Simulation summary

formula  symmetry  system  method  average lateral strain [%]
ZrCo2P2  P-3m1  +1% uniaxial strain along [11-20]  DFT-r2SCAN  -0.310
RbScTe₂  R3̄m  +1% uniaxial deformation along [11̄00]  DFT-r2SCAN  -0.257
Nb₂MoZn  P4/mmm  -0.75% uniaxial deformation along [110]  DFT-r2SCAN  0.257
ZnZrF6  R-3  -0.8% uniaxial strain along [0001]  DFT-PBEsol  0.323
rutile GeO₂  -  +2.4% uniaxial deformation along [110]  DFT-r2SCAN  -0.240
ZrTiSnS6  P3m1  +1% uniaxial strain along [11-20]  r²SCAN+D3(BJ)  -0.187
tetragonal SiS₂  -  -4.5% uniaxial deformation along [001]  DFT-r2SCAN  2.284
W2S3Te  P3m1  +2% uniaxial strain along [11-20]  r²SCAN+D3(BJ)  -0.367
chalcopyrite AgInTe₂  -  +2.25% uniaxial deformation along [110]  DFT-HSE06  -0.729
Hf₃Nb₅Ru₄  I4/mmm  +2% uniaxial deformation along [001]  DFT-r2SCAN  -0.666
Sr2Li2CoO2S2  I4/mmm  +1.5% uniaxial strain along [001]  DFT-PBEsol  -0.280
trigonal BaSi₂  -  -1.6% uniaxial deformation along [112̄0]  DFT-r2SCAN  0.439
GaAlPAs  R3m  -3% uniaxial deformation along [0001]  DFT-r2SCAN  0.611
MgInAlO₄  R3m  +2% uniaxial deformation along [0001]  DFT-r2SCAN  -0.568
Cd₅STe₄  R3m  +1.6% uniaxial deformation along [11̄00]  DFT-HSE06  -0.516
Co₂NiAl  P4/mmm  -3% uniaxial deformation along [110]  DFT-r2SCAN  0.651
AlRhF6  R-3  +1.5% uniaxial strain along [1-100]  DFT-r2SCAN  -0.224
As5P3  P3m1  +1% uniaxial strain along [11-20]  r²SCAN+D3(BJ)  -0.278
CaIn₂PbBr₆  R3  +3% uniaxial deformation along [0001]  DFT-r2SCAN  -0.912
Al₇As₂Sb₅  R3m  +1% uniaxial deformation along [112̄0]  DFT-HSE06  -0.240
ThCr2Si2-type SrRh₂As₂  -  +1.2% uniaxial deformation along [001]  DFT-r2SCAN  -0.340
Ba₂CuAu  P6₃/mmc  +0.75% uniaxial deformation along [11̄00]  DFT-r2SCAN  -0.215
In₅NP₄  R3m  +1.5% uniaxial deformation along [0001]  DFT-r2SCAN  -0.370
TlScF₆  R3̄  +2.4% uniaxial deformation along [0001]  DFT-r2SCAN  -1.768